Within RPBE//r2SCAN+rVV10, the etch step (*O)2SiF2 + H(g) → (*O)SiF2• + *OH (H• breaking the Si-O back bond, from the O side; once the site has reacted with 1 HF) on OH-functionalized amorphous SiO2 at 4.1 OH/nm² (cleaving the 1.61 Å bond of one Si at the site, initially bound to F (1.57, 1.58 Å) and O (1.60, 1.61 Å), 1.45 nm² slab cell) (remark: not checked against measurements; one patch of a glass that a learned potential made; one site of one small amorphous model; the surface is metastable, as it has a lower form) is found to have an E_ads = E(surface + reactant) − E(surface) − E(reactant) of 0.12 eV.